Within r²SCAN+U, Cs2PuBr2Cl4 in I4/mmm is found to have an avg. Bader vol. (Cs) of 39.8 Å^3, an avg. Bader vol. (Pu) of 18.1 Å^3, an avg. Bader vol. (Br) of 40.4 Å^3 and an avg. Bader vol. (Cl) of 35.1 Å^3.
Within r2SCAN, monoclinic NiCuSi in No. 11 is found to have a hyperbolic window width of 0.00 eV and an average interband ε₂ between 800 and 2500 nm of 36.
trigonal CsCdAsCl6 in No. 149 was studied in r²SCAN+rVV10, where its nearest-neighbour bond length d(As–Cl) equals 2.51 Å, its nearest-neighbour bond length d(Cd–Cl) equals 2.62 Å and its nearest-neighbour bond length d(Cs–Cl) equals 3.42 Å.
orthorhombic Ba3In2TeO9 in No. 71 was studied in r2SCAN, where its CBM effective mass equals 0.24 m0.